Computed values

Within r2SCAN+rVV10, melt-quenched amorphous (SiO2)0.77(ZrO2)0.23 (remark: a learned potential made the glass; this method failed its lab check; its conductivities tend to be low) is found to have an Allen–Feldman thermal conductivity κAF at 300 K of 0.768 W m-1 K-1 and a Dth at 300 K of 0.424 mm²/s. amorphous Ta42Hf30Sr15Zr13 oxide was studied in r2SCAN+rVV10 (remark: a learned potential made the glass; this method failed its lab check; its conductivities tend to be low), where its Allen–Feldman thermal conductivity κAF at 300 K equals 0.710 W m-1 K-1 and its Dth at 300 K equals 0.308 mm²/s. melt-quenched amorphous (Ta2O5)0.385(TiO2)0.462(La2O3)0.154 was studied in r2SCAN+rVV10 (remark: a learned potential made the glass; this method failed its lab check; its conductivities tend to be low), where its Allen–Feldman thermal conductivity κAF at 300 K equals 0.772 W m-1 K-1 and its Dth at 300 K equals 0.328 mm²/s. melt-quenched amorphous (TiO2)0.883(Ta2O5)0.117 was studied in r2SCAN+rVV10 (remark: a learned potential made the glass; this method failed its lab check; its conductivities tend to be low), where its Allen–Feldman thermal conductivity κAF at 300 K equals 1.05 W m-1 K-1 and its Dth at 300 K equals 0.408 mm²/s. Within r2SCAN+rVV10, melt-quenched amorphous (SnO2)0.883(Ga2O3)0.117 (remark: a learned potential made the glass; this method failed its lab check; its conductivities tend to be low) is found to have an Allen–Feldman thermal conductivity κAF at 300 K of 0.853 W m-1 K-1 and a Dth at 300 K of 0.340 mm²/s. Within r2SCAN+rVV10, amorphous Si88H12 at 2.258 g/cm³ (remark: a learned potential made the glass; this method failed its lab check; its conductivities tend to be low) is found to have an Allen–Feldman thermal conductivity κAF at 300 K of 0.684 W m-1 K-1 and a Dth at 300 K of 0.400 mm²/s. Within r2SCAN+rVV10, melt-quenched amorphous Si57H43 (density 1.706 g/cm³) (remark: a learned potential made the glass; this method failed its lab check; its conductivities tend to be low) is found to have an Allen–Feldman thermal conductivity κAF at 300 K of 0.421 W m-1 K-1 and a Dth at 300 K of 0.266 mm²/s. amorphous Ge35Te44Se21 was studied in r2SCAN+rVV10 (remark: a learned potential made the glass; this method failed its lab check; its conductivities tend to be low), where its Allen–Feldman thermal conductivity κAF at 300 K equals 0.139 W m-1 K-1 and its Dth at 300 K equals 0.112 mm²/s. Within r2SCAN+rVV10, melt-quenched amorphous Si0.7Ca0.24Al0.06O0.413N0.878 (remark: a learned potential made the glass; this method failed its lab check; its conductivities tend to be low) is found to have an Allen–Feldman thermal conductivity κAF at 300 K of 1.01 W m-1 K-1 and a Dth at 300 K of 0.502 mm²/s. melt-quenched amorphous Ag5Se95 (at.%) was studied in r2SCAN+rVV10 (remark: a learned potential made the glass; this method failed its lab check; its conductivities tend to be low), where its Allen–Feldman thermal conductivity κAF at 300 K equals 0.146 W m-1 K-1 and its Dth at 300 K equals 0.108 mm²/s. Within r2SCAN+rVV10, melt-quenched amorphous (SnO2)0.816(Ga2O3)0.117(ZrO2)0.067 (remark: a learned potential made the glass; this method failed its lab check; its conductivities tend to be low) is found to have an Allen–Feldman thermal conductivity κAF at 300 K of 0.874 W m-1 K-1 and a Dth at 300 K of 0.347 mm²/s. Within r2SCAN+rVV10, amorphous Si38As29Se33 (remark: a learned potential made the glass; this method failed its lab check; its conductivities tend to be low) is found to have an Allen–Feldman thermal conductivity κAF at 300 K of 0.178 W m-1 K-1 and a Dth at 300 K of 0.132 mm²/s. Within r2SCAN+rVV10, melt-quenched amorphous (ZrO2)0.63(SiO2)0.31(HfO2)0.06 (remark: a learned potential made the glass; this method failed its lab check; its conductivities tend to be low) is found to have an Allen–Feldman thermal conductivity κAF at 300 K of 0.824 W m-1 K-1 and a Dth at 300 K of 0.368 mm²/s. melt-quenched amorphous As48Sb14Se38 (at.%) was studied in r2SCAN+rVV10 (remark: a learned potential made the glass; this method failed its lab check; its conductivities tend to be low), where its Allen–Feldman thermal conductivity κAF at 300 K equals 0.145 W m-1 K-1 and its Dth at 300 K equals 0.105 mm²/s. melt-quenched amorphous As29S71 (at.%) was studied in r2SCAN+rVV10 (remark: a learned potential made the glass; this method failed its lab check; its conductivities tend to be low), where its Allen–Feldman thermal conductivity κAF at 300 K equals 0.174 W m-1 K-1 and its Dth at 300 K equals 0.125 mm²/s. Within r2SCAN+rVV10, melt-quenched amorphous Ge29Sb20Se51 (at.%) (remark: a learned potential made the glass; this method failed its lab check; its conductivities tend to be low) is found to have an Allen–Feldman thermal conductivity κAF at 300 K of 0.164 W m-1 K-1 and a Dth at 300 K of 0.120 mm²/s. Within r2SCAN+rVV10, melt-quenched amorphous Hf0.59Al0.41O0.735N0.706 (remark: a learned potential made the glass; this method failed its lab check; its conductivities tend to be low) is found to have an Allen–Feldman thermal conductivity κAF at 300 K of 0.779 W m-1 K-1 and a Dth at 300 K of 0.317 mm²/s. Within r2SCAN+rVV10, melt-quenched amorphous (Nb2O5)0.222(Ta2O5)0.044(TeO2)0.734 (remark: a learned potential made the glass; this method failed its lab check; its conductivities tend to be low) is found to have an Allen–Feldman thermal conductivity κAF at 300 K of 0.610 W m-1 K-1 and a Dth at 300 K of 0.287 mm²/s. Within r2SCAN+rVV10, melt-quenched amorphous Sn13Sb8Te79 (at.%) (remark: a learned potential made the glass; this method failed its lab check; its conductivities tend to be low) is found to have an Allen–Feldman thermal conductivity κAF at 300 K of 0.163 W m-1 K-1 and a Dth at 300 K of 0.141 mm²/s. Within r2SCAN+rVV10, amorphous Sb33Ge5Te62 (remark: a learned potential made the glass; this method failed its lab check; its conductivities tend to be low) is found to have an Allen–Feldman thermal conductivity κAF at 300 K of 0.160 W m-1 K-1 and a Dth at 300 K of 0.139 mm²/s. melt-quenched amorphous Ge38Si27Te35 (at.%) was studied in r2SCAN+rVV10 (remark: a learned potential made the glass; this method failed its lab check; its conductivities tend to be low), where its Allen–Feldman thermal conductivity κAF at 300 K equals 0.175 W m-1 K-1 and its Dth at 300 K equals 0.130 mm²/s. Within r2SCAN+rVV10, melt-quenched amorphous (HfO2)0.591(ZrO2)0.273(Ta2O5)0.085(Al2O3)0.051 (remark: a learned potential made the glass; this method failed its lab check; its conductivities tend to be low) is found to have an Allen–Feldman thermal conductivity κAF at 300 K of 0.862 W m-1 K-1 and a Dth at 300 K of 0.343 mm²/s. amorphous Zr60Sr40 oxide was studied in r2SCAN+rVV10 (remark: a learned potential made the glass; this method failed its lab check; its conductivities tend to be low), where its Allen–Feldman thermal conductivity κAF at 300 K equals 0.793 W m-1 K-1 and its Dth at 300 K equals 0.356 mm²/s. Within r2SCAN+rVV10, melt-quenched amorphous In11Sn7S82 (at.%) (remark: a learned potential made the glass; this method failed its lab check; its conductivities tend to be low) is found to have an Allen–Feldman thermal conductivity κAF at 300 K of 0.194 W m-1 K-1 and a Dth at 300 K of 0.134 mm²/s.